Calculated properties

* in-layer W_int in 2H-WSe2 (free-standing monolayer, εxx = εyy = +2%): HSE06 (remark: the same atoms are lower as another defect; such sites, shapes and spins missed their lab check) total spin moment, charge state +1 1 μ_B, total spin moment, charge state 0 0.0 μ_B, total spin moment, charge state -1 1 μ_B
* isolated neutral Si–W atom pair, state: lowest found, energy reference: free atoms: scalar-relativistic r²SCAN (remark: not checked against measurements) pair potential V(r) at r = 0.25 Å 9688.9 eV, pair potential V(r) at r = 0.3 Å 6156.9 eV, pair potential V(r) at r = 0.35 Å 4118.2 eV, pair potential V(r) at r = 0.4 Å 2863.9 eV, pair potential V(r) at r = 0.45 Å 2040.1 eV, pair potential V(r) at r = 0.5 Å 1471.2 eV
* fully strained (unrelaxed in-plane) epitaxial Os layer on Ti(0001): RPBE (remark: the same calculation in r2SCAN+rVV10 missed its lab check on wetting; the slab's magnetism may be an artefact; includes a change of the substrate itself) film growth energy per atom for ML 1 with unstrained bulk metal as the reference (negative sign = wetting) -0.07 eV, ΔEf (ML 2) per atom vs. unstrained bulk metal 0.98 eV, change in surface energy on adding the first monolayer, relative to the bulk metal -0.15 J/m^2, cohesive energy per atom of the first monolayer on the substrate, including film–substrate bonding, vs. free atoms (positive = bound) 7.66 eV, subsurface burial energy of the first monolayer, per atom (negative if burial is favored) -0.27 eV
* a Si dangling bond (backed by three C) near the interface of nitrided SiO2 on the polar faces of 4H-SiC, 0.7 Å into the 4H-SiC from interface 1, the Si face, (0001), of 4H-SiC against nitrided SiO2, total charge 0, reaction: Si• + HF → Si-F + H: r²SCAN+rVV10 (remark: one path at one site in one model; the products have a lower arrangement; not checked against measurements) back-reaction barrier, Eb,rev 1.05 eV
* H2 on the (0001) face of β-Si3N4 with surface densities of 6.0 nm⁻² F and 6.0 nm⁻² NH, undissociated, 0.67 molecules/nm²: rev-vdW-DF2//r²SCAN+rVV10 (remark: not checked against measurements) adsorbate binding energy Eb (more negative = stronger binding) -0.07 eV
* ion-pair production in the gas phase (e + SiHF2Br → SiF2Br⁺ + H⁻ + e): ωB97M-V//ωB97X-D3(BJ) (remark: not checked against measurements) thermochemical threshold Eth(0 K) 11.61 eV
* the gas-phase ion-pair formation e⁻ + SnBr4 → SnBr3⁺ + Br⁻ + e⁻: CCSD(T)//ωB97X-D3(BJ) (remark: not checked against measurements) thermochemical threshold Eth(0 K) 7.93 eV
* the reaction IrCp(CO)2(g) + 4 AlH(CH3)2(g) → IrAl(s) + AlCp(g) + 2 Al(CH3)3(g) + 2 CO(g) + H2(g) + 2 CH4(g): r²SCAN+rVV10//rev-vdW-DF2 (remark: this method missed its lab check, putting depositions too far uphill) ΔE_rxn (electronic) -3.24 eV, reaction free energy at 200 °C with each gas at 1 bar -4.45 eV, reaction free energy at 300 °C with each gas at 1 bar -4.72 eV, reaction free energy at 400 °C with each gas at 1 bar -4.99 eV
* dissociation of SiI3N(C(CH3)(NCH3))(CH3)* into Me-amd* and SiI3* on Ni/Si-terminated NiSi(111), Me-amd: N,N'-dimethylacetamidinate: r²SCAN+rVV10//rev-vdW-DF2 (remark: the same calculation in rev-vdW-DF2 missed its lab check; a lower path, on which other bonds change too, may exist; only an estimate, as no saddle converged) transition-state energy relative to the gas-phase reactant -0.54 eV
* the gas-phase reaction Hf(N(CH3)2)3Cp → Hf(CH3NCH2)(N(CH3)2)Cp + HN(CH3)2: RPBE//PBE0-D3(BJ) (remark: the same calculation in ωB97M-V missed its lab check on main-group barriers; the saddle lies below the separated products) activation enthalpy at 298 K (one step) 126.5 kJ/mol
* bare m-ZrO2(-111) surface, C atom (in CHO2; bonded to H and 2 O) of reacted HCOOH (split into CHO2 (on Zr) and H (on O)), surface coverage 0.75 nm⁻²: r²SCAN on r²SCAN+rVV10 geometries (remark: other products may be lower; less sure, as electrons probably drifted into a level that the hole pulls down) Bader charge of C with the core hole (hole charge included) 0.50 e, ΔN_Bader of the adsorbate (core-hole state minus ground state, overestimates charge transfer) 0.33
* LaIr3 (R-3m), r2SCAN structure: LAK ρλ along the a axis at constant λ 17.5 ×10⁻¹⁶ Ω m², product of bulk resistivity and electron mean free path for current along c, with constant mean free path 17.0 ×10⁻¹⁶ Ω m², ρ·λ (constant-MFP model, with ρ taken as 3/Tr σ) 17.3 ×10⁻¹⁶ Ω m²
* aqueous cleavage of the Si-N bond of SiF2-NH in the ring SiF2NH(SiH2NH)2 (a cluster model of silicon nitride) by water, associative mechanism, in pure water, 3 extra water molecules treated explicitly: r²SCAN-D4/SMD//B3LYP-D4 (remark: this method missed its lab check; the change with temperature is unreliable; ωB97M-V's Si-N barriers are far below those from measured etch rates) log10 k (Eyring, per bond, k in s⁻¹, 80 °C, pure water) 3.7, log10 k (Eyring, per bond, k in s⁻¹, 160 °C, pure water) 3.8
* 3C-silicon carbide (F-43m, No. 216), zirconium dopant on a silicon site, charge state 0, 1×10²⁰ defects per cm³: PBEsol (partly with r²SCAN force constants) + T-matrix and Boltzmann transport (remark: the same calculation in r2SCAN missed its lab check; from a small supercell, whose images affect the defect strongly) mean phonon-defect scattering rate τ⁻¹ at 2 THz from the mass perturbation VM alone 0.47 ns⁻¹, mean phonon-defect scattering rate τ⁻¹ at 3 THz from the mass perturbation VM alone 3.4 ns⁻¹, mean phonon-defect scattering rate τ⁻¹ at 4 THz from the mass perturbation VM alone 20 ns⁻¹, mean phonon-defect scattering rate τ⁻¹ at 6 THz from the mass perturbation VM alone 280 ns⁻¹, mean phonon-defect scattering rate τ⁻¹ at 8 THz from the mass perturbation VM alone 84 ns⁻¹, mean phonon-defect scattering rate τ⁻¹ at 12 THz from the mass perturbation VM alone 56 ns⁻¹
* clean Pt(111) surface, bis(tert-butylimido)bis(dimethylamido)molybdenum adsorbed, cell footprint 1.07 nm²: r²SCAN+rVV10 (remark: its electronic state is in doubt) Δμz of the cell on adsorption, with z along the outward normal and positive meaning positive end outward 1.41 e Å, ΔΦ -2.39 eV, ΔE_ZPE of adsorption 0.10 eV, adsorption entropy ΔS_ads at 250 °C and 1 bar, harmonic approximation -315 J/(mol K)
* amorphous InGaZnO4 cooled from the melt at 270 K/ps, O atom (bonded to 1 In, 2 Ga and 1 Zn; 3.58 Å from the defect) at interstitial H (charge +1; as a hydroxyl; nearest metals Ga at 2.3 Å, Ga at 2.5 Å, In at 3.2 Å, Ga at 3.4 Å and In at 3.5 Å): r2SCAN (remark: not checked against measurements; a learned potential made the glass; includes a lasting rearrangement of the glass; without the cell's charged background, about 0.2 eV higher per unit of positive charge; with the core hole its sign may differ) initial-state ΔBE(O 1s) vs. the O mean in the defect-free film 0.52 eV, initial-state contribution to the O 1s binding energy shift, referenced to the same atom with no defect present -0.20 eV
* isolated neutral Sr–I atom pair, lowest electronic state found, unrestricted calculation: scalar-relativistic r²SCAN ⟨S^2⟩ at 0.8 Å separation 0.75, ⟨S^2⟩ at 0.9 Å separation 0.75, ⟨S^2⟩ at 1 Å separation 0.75, ⟨S^2⟩ at 1.1 Å separation 3.76, ⟨S^2⟩ at 1.2 Å separation 3.76, ⟨S^2⟩ at 1.3 Å separation 3.76
* the intermediate in the aqueous cleavage of the Si-N bond of Si(OH)3-NHSiH3 (a cluster model of silicon nitride) by HF with H3O⁺, 3 further explicit waters, etchant at 1 mol/L, its parts already together, associative path; at this point: adduct: B3LYP-D4/C-PCM Si–N(leaving group) distance 1.958 Å, silicon–fluorine distance in the new bond 1.700 Å, angle between the newly formed bond and the leaving-group bond 179 deg
* gaseous SnMe3(acac), name: (acetylacetonato)trimethyltin: ωB97X-D3(BJ) Hirshfeld charge of the tin atom 0.59 e, Hirshfeld charge q of the least positively charged methyl ligand -0.15 e, most positive methyl ligand charge (Hirshfeld) -0.12 e, Hirshfeld fragment charge q(acac) -0.21 e
* PtSi (Pnma), free-standing 0.45 nm diameter [100] nanowire, 6 atoms per repeat, as Pt3Si3: RPBE on rescaled r²SCAN geometries (remark: this method missed its lab check on elements' work functions; partly reconstructed from the ideal cut; counted from a Fermi level inside its gap) Φ 4.47 eV
* Ca5Pt3 (I4/mcm, No. 140), structure optimized with r2SCAN: HSE06 + Boltzmann transport with a constant mean free path (remark: not checked against measurements) orbital contribution to the transverse MR ratio (3-axis avg., B·λ = 100 T·nm) 2.9 %, orbital contribution to the transverse MR ratio (3-axis avg., B·λ = 1000 T·nm) 91 %, orbital magnetoresistance with field parallel to current (average of three axes, B times mean free path = 100 T nm) 1.2 %, orbital magnetoresistance with field parallel to current (average of three axes, B times mean free path = 1000 T nm) 24 %
* WSi2 (tungsten disilicide) (I4/mmm, No. 139), random distribution of interstitial carbon, 5.8 defects per 100 lattice sites, static lattice, directionally averaged: r²SCAN + Kubo-Greenwood on PBEsol geometries (remark: not checked against measurements; the cells have too few levels near the Fermi level for a sure extrapolation; the true value may be far higher, owing to localization; the host has few or slow carriers, so it may be off severalfold; the interstitials may not be on their most stable site; another site could change it twofold or more) residual resistivity ρ0 323 uOhm cm, concentration-normalised residual resistivity of the defects 55 μΩ cm per % of sites
* Zn_Li defect at the (11-20) 180° domain wall in R3c LiNbO3, Y-wall geometry, charge state +1, defect at (0.25, 0.25, 0.25) in the paraelectric parent's rhombohedral setting, one defect per 82 Å² of wall area: LDA on r²SCAN+rVV10 geometries (remark: not checked against measurements; uncorrected for its images' field, which can attract the wall) E_bind (defect–wall, positive when attractive) 0.005 eV, absolute value of the defect energy difference between the two domains 0.004 eV
* AlN(0001) fully covered by NH2 and NH3 in a 3:1 ratio, one per top Al site, reaction RuCpEt(CO)2 → Ru(C5H5)Et(CO)* + CO (RuCpEt(CO)2 = dicarbonyl(cyclopentadienyl)(ethyl)ruthenium), A = 1.00 nm², P = 10 Pa: transition-state theory on r²SCAN+rVV10 (remark: this method missed its lab check on sticking probabilities; a lower path may exist; the polar slab has an unscreened field) activation energy of the reaction from the adsorbed state, from the local Arrhenius slope at 250 °C 2.20 eV, log10 of the first-order pre-exponential factor for reaction of the adsorbed species in s⁻¹ at 250 °C 13.8, log10[k(250 °C)/s⁻¹] for the adsorbed precursor state reacting -7.4, log10 of the rate constant of the reverse reaction in s⁻¹ at 250 °C 7.5, log10 of the reaction probability at 250 °C -19.8